Computed values

At the r2SCAN+rVV10 level, a wurtzite Al₀.₈₆B₀.₁₄N(0001) slab between two WSi₂(110) contacts held at equal potential (8 cation planes thick, ordered alloy with zigzag chains of the rarer cation, tetragonal WSi2 strained to fit the film, single domain, at the interface that the polarization points away from) (remark: not checked against measurements; an interface reacted) shows a number of contacts from film Al to electrode W, normalized by interface area of 7.2 per nm², a minimum distance between Al in the film and W in the electrode of 2.80 Å and an avg. contact length, film Al to electrode W of 3.13 Å.